DFT results

## bare TiN(100), reaction Ru(acac)2(CO)2 → C12H13O6Ru* + H* (by C-H scission, with the H going to the surface's N; Ru(acac)2(CO)2 = bis(acetylacetonato)dicarbonylruthenium) at a full inhibitor layer of bis(dimethylamino)dimethylsilane (bound by SiMe2(NMe2)2 → SiC4H12N* + C2H6N*; 1.1 per nm²), 1.78 nm² cell, gas at 10 Pa
transition-state theory on optB88-vdW//r2SCAN+rVV10 results
remark: not checked against measurements; with estimated vibrations
log10 of the first-order rate constant for reaction of the adsorbed species, in s⁻¹, at 250 °C: -2.2

## amorphous HfO2 with 6.7 OH per square nanometre, following O-H* + MoO2Br2 → O-MoO2Br* + HBr, reaction MoO2Br* + H2 → MoHOBr(OH)*, 1.19 nm² supercell, gas pressure 10 Pa
transition-state theory on ωB97M-V//r2SCAN+rVV10 results
remark: not checked against measurements; one patch of a glass that a learned potential made; with estimated vibrations
log10 of the first-order rate constant for reaction of the adsorbed species, in s⁻¹, at 250 °C: -4.4

## amorphous SiO2 with 4.1 OH/nm², reaction O-H* + Mo(MeCp)(CO)2(NO) → O-Mo(CO)2(NO)* + MeCpH (Mo(MeCp)(CO)2(NO) = dicarbonyl(methylcyclopentadienyl)(nitrosyl)molybdenum) at a full inhibitor layer of acetic acid (bound by AcOH + OH* → C2H3O2* + H2O; 3.4 per nm²), less one molecule per cell,, 1.45 nm² supercell, gas pressure 10 Pa
transition-state theory on HSE06-D3(BJ)//r2SCAN+rVV10 results
remark: not checked against measurements; a higher saddle may lie on the way; an unconfirmed saddle; one patch of a glass that a learned potential made; the slab has a lower form; with estimated vibrations
log10 of the first-order rate constant for reaction of the adsorbed species, in s⁻¹, at 250 °C: -3.0

## bare W(110), reaction [C4H9S]* + SiH2(NEt2)2 → NEt2* + [C4H9S]SiH2(NEt2) (SiH2(NEt2)2 = bis(diethylamino)silane) at a full inhibitor layer of butanethiol (bound by BuSH → C4H9S* + ½ H2; 6.1 per nm²), 1.48 nm² cell, gas at 10 Pa
transition-state theory on rev-vdW-DF2//r2SCAN+rVV10 results
remark: not checked against measurements; from a constrained structure, not a true saddle; with estimated vibrations
log10 of the first-order rate constant for reaction of the adsorbed species, in s⁻¹, at 250 °C: -79.9

## clean Ru(0001) surface, reaction [C3H4F3S]* + Ru(EtCp)2 → EtCp* + [C3H4F3S]Ru(EtCp) (Ru(EtCp)2 = bis(ethylcyclopentadienyl)ruthenium) at a full inhibitor layer of CF3C2H4SH (bound by CF3C2H4SH → C3H4SF3* + ½ H2; 5.7 per nm²), less one molecule per cell,, 1.57 nm² supercell, gas pressure 10 Pa
transition-state theory on rev-vdW-DF2//r2SCAN+rVV10 results
remark: not checked against measurements; an inhibitor lifts off the surface, over an unknown barrier; from a constrained structure, not a true saddle; includes a rearrangement of the surface; the reference layer relaxed to a lower form; the top may be a constrained point on the way into the layer; with estimated vibrations
log10 of the first-order rate constant for reaction of the adsorbed species, in s⁻¹, at 250 °C: -26.2

## clean Cu(111) surface, reaction Mn(iPr-amd)2 → Mn(iPr-amd)* + iPr-amd* (Mn(iPr-amd)2 = bis(N,N'-diisopropylacetamidinato)manganese), 1.48 nm² supercell, gas pressure 10 Pa
transition-state theory on rev-vdW-DF2//r2SCAN+rVV10 results
remark: this method missed its lab check on sticking probabilities; crowded by its periodic images; from a constrained structure, not a true saddle; the adsorbed molecule has a nearly broken bond; with estimated vibrations
log10 of the first-order rate constant for reaction of the adsorbed species, in s⁻¹, at 250 °C: 12.8
log10 of the site-normalised forward rate (s⁻¹) at 250 °C, reverse step neglected: 4.1